Calculated properties

HSE06 on r2SCAN geometries gives an O atom (neighbours Ga at 1.80 Å (which has 3 O), Ga at 1.83 Å (4 O), Zn at 2.00 Å (4 O); 2.49 Å from the defect) at an O vacancy (charge +1; the missing O was bonded to 3 Ga; nearest metals Ga at 1.8 Å, Ga at 2.0 Å, Ga at 2.4 Å, Ga at 2.8 Å and Zn at 3.4 Å) in amorphous InGaZnO4 cooled from the melt at 3 K/ps (remark: a learned potential made the glass; this form is never the stable one in HSE06) a net s spin on the atom (in its PAW sphere) of 0.005 electrons and a net p spin on the atom (in its PAW sphere) of 0.061 electrons.
r²SCAN predicts that a Ga atom (neighbours O at 1.83, 1.83, 1.86 and 1.87 Å; nearest metal Zn at 3.12 Å; 4.72 Å from the defect) at an O vacancy (charge +1; the missing O was bonded to 2 Ga and 2 Zn; nearest metals Ga at 1.9 Å, Zn at 1.9 Å, Zn at 2.5 Å, Zn at 3.0 Å and Ga at 3.1 Å) in amorphous gallium-zinc oxide (1:1 Ga:Zn) (remark: a learned potential made the glass; this form is never the stable one in HSE06) has a net s spin on the atom (in its PAW sphere) of 0.007 electrons, a net p spin on the atom (in its PAW sphere) of 0.006 electrons and a net d spin on the atom (in its PAW sphere) of 0.001 electrons.